DFT results

- HgZnTe2 (space group No. 156), +1.5% biaxial strain parallel to (11-20): PBEsol volume 31.7 Å3/atom
- Pt3Se4S4 (space group No. 146): r2SCAN volume 19.9 Å3/atom
- SnMg2SiN4 (space group No. 121), -3% uniaxial deformation along [100]: PBEsol volume 12.0 Å3/atom
- LiZrSe2 (space group P-3m1), +0.75% uniaxial strain along [0001]: HSE06 volume 20.0 Å3/atom
- wurtzite-kesterite ZnAg2SiS4, +3% biaxial strain parallel to (010): HSE06 volume 21.8 Å3/atom
- CsRbLiInH6 (space group P3m1), -0.8% biaxial strain in the (0001) plane: PBEsol volume 16.1 Å3/atom
- SnIn2Se (space group No. 122): BEEF-vdW volume 35.7 Å3/atom
- NbTaAu2Ag4S8 (space group No. 115): r²SCAN+SOC volume 27.1 Å3/atom
- Zn2Au2LaBa (space group No. 164): r2SCAN volume 25.7 Å3/atom
- CaAlSbO (space group P63mc): PET-MAD-S 1.6+D3(BJ) (machine-learned potential) volume 21.0 Å3/atom
- Sr2Cs2AsSb (space group No. 99): PBEsol volume 42.9 Å3/atom
- MgCaPO4F (space group No. 15): HSE06 volume 11.5 Å3/atom